First-principles data

Compound, Space group, Theory, Theoretical least direct gap [eV], Theoretical band gap with spin-orbit coupling [eV]
LiBiTe₂, R3̄m, HSE, 1.61, 0.46